DFT results

r2SCAN run on Sc2MgZr [R3m] finished: magnetic moment per atom = 0.03 μ_B/atom